DFT results

[HSE06] orthorhombic Rb₂LiCl₃ (Cmcm): calculated smallest direct gap = 6.58 eV
[r2SCAN+U] Mn2In2O7 (Fd-3m): highest magnetic moment on any atom = 2.68 μB, magnetization = 0.61 T
[HSE06] orthorhombic strontium sulphate (Cmcm): calculated smallest direct gap = 8.05 eV
[r2SCAN+U] rhombohedral TiVO₃ (R3c): ΔHf = -2.89 eV/atom
[r2SCAN] NiCr2O4 (Fd-3m): calculated smallest direct gap = 1.07 eV [experiment: optical gap = 1.8 eV (spinel, ceramic, 298 K, direct-transition plot, UV-Vis absorption)]
[r2SCAN+U] triclinic Fe₂AsF₃ (P1̄): theoretical density = 3.78 g cm⁻³
[r2SCANh] triclinic ordered Hf₀.₇₅Ti₀.₂₅O₂ (P1): ΔHf = -3.69 eV/atom
[r2SCAN] NiRuSe4 (P21/c): maximum altermagnetic spin splitting = 0.43 eV, mean altermagnetic spin-splitting energy ⟨ΔE⟩ = 0.081 eV, energy gain of the most stable altermagnetic configuration over the lowest non-altermagnetic one = 22.0 meV per magnetic atom
[PBE] orthorhombic LaPt₂Ga (Cmcm): theoretical density = 12.41 g cm⁻³, E_hull (compound itself excluded from the hull) = 54 meV per atom, E_coh = 5.44 eV/atom, electronic DOS g(EF) = 0.54 per eV per atom
[r2SCAN] orthorhombic Ce₃Si₄ (Immm) (remark: the magnetic order is undecided): highest magnetic moment on any atom = 1.03 μB, magnetization = 0.14 T, magnitude of the spin polarisation of the Fermi-level density of states = 25 %
[r2SCAN+rVV10] orthorhombic titanium(III) oxyfluoride (Pmmn) (remark: the magnetic order is undecided): highest magnetic moment on any atom = 0.70 μB, magnetization = 0.00 T, FM stabilisation energy against the most favourable competing order = -0.9 meV per magnetic atom
[PBEsol] tetragonal beryllium difluoride (I4̄): theoretical density = 1.36 g cm⁻³ [experiment: BeF2 (amorphous): density = 1.986 g/cm³ (298 K)]